With one-shot HSE06 on r2SCAN+rVV10 orbitals and geometries, we obtain for a free-standing (011) film of 8 cation layers cut from polar orthorhombic (Pca21) ZrO2 (polar axis c, 1×2 cell, with 1 × (F⁻ added on the positive face and O replaced by F on the negative face) per 76 Å² cell) (remark: not checked against measurements; includes the effect of the field from its faces' net charge; it may have no barrier to the lower form; only metastable) a surface excess energy per unit area, averaged over the top and bottom surfaces and referenced to the crystal and free HF and H2O at 0 K of 1.135 J/m^2 and a formation energy relative to bulk monoclinic P21/c and gas-phase HF and H2O at 0 K of 397.5 meV per cation.

With PBEsol on r2SCAN+rVV10 geometries, we obtain for an unsupported 2-cation-layer HfO2 (001) slab cleaved from the tetragonal P42/nmc phase (2 adsorbed H2O per face per 25 Å² surface unit cell, indices based on a 3.6 × 3.6 × 5.2 Å unit cell) (remark: not checked against measurements; the film left that phase as it relaxed, and what it became depends on the search) a slab energy in excess of the bulk crystal and free H2O at 0 K, divided by the total area of both surfaces of -0.285 J/m^2 and an excess energy over the bulk monoclinic (P21/c) polymorph and free H2O molecules at 0 K of -90.9 meV per cation.

With one-shot HSE06 on r2SCAN+rVV10 orbitals and geometries, we obtain for a substrate-free Hf0.5Zr0.5O2 film with a thickness of 5 cation layers, cut parallel to the (111) plane of the polar Pca21 crystal (polar axis along c, alternating Hf and Zr planes, 1 NH3 adsorbed per 45 Å² surface cell on each side) (remark: not checked against measurements; includes the effect of the field from its faces' net charge) a slab energy in excess of the bulk crystal and free NH3 at 0 K, divided by the total area of both surfaces of 0.874 J/m^2, an excess energy over the bulk monoclinic (P21/c) polymorph and free NH3 molecules at 0 K of 313.7 meV per cation and a total-energy change on adsorption per NH3 added to the pristine slab (negative if stabilizing) of -1.193 eV.